DFT results

compound  space group  functional  calculated band-gap energy [eV]
B2 Ca1 O4  P21/c  HSE06  8.4